Calculated properties

BeZn2Te3 (space group P3m1), at 0.5 GPa | PET-MAD-S 1.6+D3(BJ) (machine-learned potential) | lowest optical phonon at the zone centre (negative if imaginary): 43.52 cm⁻¹
Al3B3As4Sb2 (space group P3m1, no. 156), under biaxial strain of +1.5% in the (0001) plane | SevenNet-l3i5+D3(BJ) (machine-learned potential) | lowest optical phonon at the zone centre (negative if imaginary): 34.03 cm⁻¹
ordered Cd0.2Zn0.8Se (space group I-4m2, no. 119) | r²SCAN | lowest optical phonon at the zone centre (negative if imaginary): 41.46 cm⁻¹
uzonite (tetraarsenic pentasulfide) | rVV10 | lowest optical phonon at the zone centre (negative if imaginary): 30.84 cm⁻¹
perfluoroethylene (space group P21/c, no. 14), under 1 GPa pressure | rVV10 | lowest optical phonon at the zone centre (negative if imaginary): 65.27 cm⁻¹
YMoPb (space group P4/nmm, no. 129) | PBEsol | lowest optical phonon at the zone centre (negative if imaginary): -58.08 cm⁻¹
VN (space group P-62m), on the lattice of TiN | SevenNet-0 (machine-learned potential) | lowest optical phonon at the zone centre (negative if imaginary): -147.6 cm⁻¹
barium digermanide (space group P-3m1, no. 164) | HSE06 | lowest optical phonon at the zone centre (negative if imaginary): 101.0 cm⁻¹
Sb3Al2P3As2 (space group Imm2, no. 44) | PBEsol | lowest optical phonon at the zone centre (negative if imaginary): -44.89 cm⁻¹
Cd2BeS2Te (space group P3m1) | r²SCAN | lowest optical phonon at the zone centre (negative if imaginary): 32.30 cm⁻¹
TiAuGa (space group F-43m, no. 216) | r²SCAN | lowest optical phonon at the zone centre (negative if imaginary): 180.2 cm⁻¹ | mean lattice thermal conductivity at 300 K: 23.85 W/(m K) | mean lattice thermal conductivity at 300 K with a single isotope of each element: 24.06 W/(m K)
CsRbH2S2 (space group Pm, no. 6), under biaxial strain of +1.5% in the (100) plane | HSE06 | lowest optical phonon at the zone centre (negative if imaginary): 33.45 cm⁻¹
Ba2ZnSeO6 (space group Fm-3m, no. 225) | LDA | lowest optical phonon at the zone centre (negative if imaginary): 138.4 cm⁻¹
Ir2SnPb3 (space group Pn-3m, no. 224), +1.5% [001]/[110] shear strain | PET-OMAD-S+D3(BJ) (machine-learned potential) | lowest optical phonon at the zone centre (negative if imaginary): 50.98 cm⁻¹
palladium(IV) oxide (space group R-3m, no. 166), fixed NiO2 cell | r2SCAN+D3(BJ) | lowest optical phonon at the zone centre (negative if imaginary): 550.9 cm⁻¹
Cs2SrZn2S4 (space group C2/m, no. 12) | r²SCAN | lowest optical phonon at the zone centre (negative if imaginary): 44.77 cm⁻¹ | mean electronic relative permittivity: 4.123 | long-wavelength refractive index (mean over directions): 2.031
Na2SiSeO6 (space group R3, no. 146), under biaxial strain of +2.25% in the (11-20) plane | r2SCAN+D4 | lowest optical phonon at the zone centre (negative if imaginary): 188.9 cm⁻¹ | mean electronic relative permittivity: 3.047 | long-wavelength refractive index (mean over directions): 1.746
MgSn3S2Se2 (space group R-3m) | PET-OMAD-S (machine-learned potential) | lowest optical phonon at the zone centre (negative if imaginary): 44.55 cm⁻¹
AuNO2F6 (space group P2/m, no. 10) | r2SCAN+D3(BJ) | lowest optical phonon at the zone centre (negative if imaginary): 40.37 cm⁻¹
zinc fluosilicate (space group R-3, no. 148) | PBEsol | lowest optical phonon at the zone centre (negative if imaginary): 114.5 cm⁻¹ | mean electronic relative permittivity: 2.190 | long-wavelength refractive index (mean over directions): 1.480 | birefringence (extraordinary less ordinary index): 0.006
La2MnCoSi6 (space group Amm2) | MACE-MPA-0 (machine-learned potential) | lowest optical phonon at the zone centre (negative if imaginary): 91.44 cm⁻¹
ordered AlP0.6As0.4 (space group C2, no. 5) | PBEsol | lowest optical phonon at the zone centre (negative if imaginary): 122.9 cm⁻¹ | mean electronic relative permittivity: 8.789 | long-wavelength refractive index (mean over directions): 2.965
Y2ZrAg3 (space group P-3m1) | PBEsol | lowest optical phonon at the zone centre (negative if imaginary): 48.70 cm⁻¹
wurtzite beryllium monoxide (space group P63mc, no. 186), under uniaxial strain of -1% in the [1-100] direction | r²SCAN | lowest optical phonon at the zone centre (negative if imaginary): 337.5 cm⁻¹ | mean electronic relative permittivity: 2.947 | long-wavelength refractive index (mean over directions): 1.717; vs measured: unstrained BeO (P63mc): electronic permittivity 2.95 (square of refractive index); unstrained BeO (hexagonal, P63mc): refractive index 1.72 (at 589 nm)